First-principles data

crystal  symmetry  system  theory  remark  result
Sc4NiCu3  P4/mmm, No. 123  (110)-oriented surface, 4.5 Å film  r²SCAN  -  γ_surf 1.33 J/m2
HfMoGe  Pnma  (001) surface, 16.5 Å film  PET-OMat-S (machine-learned potential)  -  γ_surf 2.09 J/m2
ZnWS4  C2/c, No. 15  -  r2SCAN+rVV10  -  ΔEf -0.53 eV atom⁻¹
hexagonal YGaO3  P63cm, No. 185  Rh substituting for Ga (Rh_Ga), 1 in 6  r²SCAN  -  net spin magnetization integrated over the cell 2 Bohr magnetons; largest atomic spin magnetic moment 1.268 Bohr magnetons
ScMnPt2  I4/mmm, No. 139  (100)-oriented surface, 8.2 Å film  PBEsol  -  E_vac − EF 4.16 eV
Mn3Fe  -  (0001) film, about 12 Å thick ({0001} on the underlying hexagonal axes), with Sn for the outermost Fe  HISS  -  mean density of states in a window of roughly ±0.2 eV centred on EF 0.453 states/eV per atom
Cs2TiF4Cl2  C2/m  S substituting for Cl, 1 in 8  r2SCAN0  -  calculated HOMO-LUMO gap 3.181 eV; net spin magnetization integrated over the cell 1 Bohr magnetons; largest atomic spin magnetic moment 0.682 Bohr magnetons
D022 TaPd3  I4/mmm, No. 139  Ti substituting for Pd (Ti_Pd) (site 1 of 2), 1 in 27  PBEsol  -  substitution energy 0.68 eV
Hf2Pt9Pd  P4/mmm, No. 123  neutral Pt-site vacancy (V_Pt) (site 3 of 4), 24-atom cell  PBEsol  doubtful  mean density of states in a window of roughly ±0.4 eV centred on EF 0.802 states/eV per atom
Rh2CoSe6  C2/m, No. 12  (110)-oriented surface, 10.7 Å film  HSE06  doubtful: it includes the strain energy of another functional's geometry  γ_surf 1.20 J/m2
Ba2IrAuGe  P4/nmm  -  PET-MAD-S 1.6 (machine-learned potential)  -  lowest optical phonon frequency at Γ (imaginary shown as negative) 10.87 cm⁻¹
In2Te3  R-3c  (10-11) surface, 6.1 Å film  r²SCAN  -  electron affinity χ 4.60 eV